First-principles data

Task: estimate the DFT (PBE) result for Li8Se3S [Pm-3m].
Answer: bulk modulus 35 GPa

Q: What does DFT (PBE) give for ordered Cs₀.₂₅Li₀.₇₅F [Pm-3m]?
A: The bulk modulus is 34 GPa.

Task: estimate the DFT (PBE) result for MgGeN₂ [R-3m].
Answer: bulk modulus 188 GPa

Q: What does PET-OMAD-S (machine-learned potential) give for ordered K₀.₂₅Na₀.₇₅Cl [Pm-3m]?
A: The bulk modulus is 23 GPa.

Q: What does PET-OMAD-S (machine-learned potential) give for ordered BaTe₀.₇₅Se₀.₂₅ [Pm-3m]?
A: The bulk modulus is 32 GPa.

Task: estimate the PET-OMAD-S (machine-learned potential) result for ordered Mg₀.₅Zn₀.₅Te [P-4m2].
Answer: bulk modulus 41 GPa

Task: estimate the DFT (PBEsol) result for WC-type ZrS.
Answer: bulk modulus 154 GPa

Q: What does DFT (PBEsol) give for full-Heusler LuPd₂Sn?
A: The bulk modulus is 133 GPa.

Q: What does DFT (PBEsol) give for cubic Rb₂Se?
A: The bulk modulus is 16 GPa.

Q: What does DFT (PBEsol) give for ZrTiHf2N4 [I-4m2]?
A: The bulk modulus is 278 GPa.

Q: What does DFT (PBEsol) give for zinc-blende Sn₀.₅Ge₀.₅ (under biaxial strain of +0.8% in the (001) plane)?
A: The bulk modulus is 51 GPa.

Task: estimate the r2SCAN meta-GGA result for TaNbSi [P3m1].
Answer: bulk modulus 165 GPa